Calculated properties

hexagonal tantalum(III) nitride (P-62m, #189), (10-10)-oriented surface, t_film = 16.5 Å by PBEsol -> surface energy 3.01 J/m²
tetragonal SiVZr (P4/nmm, #129), (0 0 1)-oriented surface, t_film = 14.5 Å by PET-OMat-S (machine-learned potential) -> surface energy 1.64 J/m²
monoclinic C3NbTa2 (C2/m, #12), (1 0 0)-oriented surface, t_film = 6.7 Å by PBEsol -> surface energy 1.83 J/m²
tetragonal Ru2TaTi (P4/mmm, #123), (1 1 0)-oriented surface, t_film = 6.5 Å by PBEsol -> surface energy 2.60 J/m²
tetragonal AgInNi (I4mm, #107), (1 0 0)-oriented surface, t_film = 9.4 Å by LDA -> surface energy 1.52 J/m²
marcasite FeTe2 (Pnnm), (001) surface, 5.8 Å film by PBEsol (remark: doubtful: it includes the strain energy of another functional's geometry) -> surface energy 1.18 J/m²
orthorhombic As2OSi2 (Cmc21, #36), (0 1 0)-oriented surface, t_film = 12.6 Å by PBE (remark: doubtful: it includes the strain energy of another functional's geometry) -> surface energy 0.61 J/m²
monoclinic AgAl3Cu2 (C2, #5), (1 0 0)-oriented surface, t_film = 9.1 Å by EAM (force field) -> surface energy 1.16 J/m²
CaMgS2 (R-3m), (10-10) surface, 6.7 Å film by LDA -> surface energy 1.25 J/m²
4H-zinc(II) sulfide, (11-20)-oriented surface, t_film = 7.6 Å by PET-MAD-S 1.6+D3(BJ) (machine-learned potential) -> surface energy 0.67 J/m²
tetragonal cobalt disilicide (P4/mmm, #123), (1 1 0)-oriented surface, t_film = 7.6 Å by PBEsol -> surface energy 1.35 J/m²
trigonal As2Ga2InSb (P3m1, #156), (11-20)-oriented surface, t_film = 6.3 Å by LDA (remark: doubtful: it includes the strain energy of another functional's geometry) -> surface energy 0.68 J/m²
orthorhombic O3PdSr2 (Immm, #71), (0 0 1)-oriented surface, t_film = 19.1 Å by rev-vdW-DF2 -> surface energy 0.82 J/m²
monoclinic AsNbP (C2/m, #12), (1 0 0)-oriented surface, t_film = 16.1 Å by r2SCAN (remark: doubtful: it includes the strain energy of another functional's geometry) -> surface energy 1.61 J/m²
tetragonal AlCu (P4/mmm, #123), (1 1 0)-oriented surface, t_film = 5.9 Å by PBE (remark: doubtful: it includes the strain energy of another functional's geometry) -> surface energy 1.07 J/m²
SiC (C2/m), (100) surface, 14.9 Å film by r²SCAN+D3(BJ) -> surface energy 1.66 J/m² [measured: SiC (hexagonal, P63mc): mean surface energy = 3 J/m²]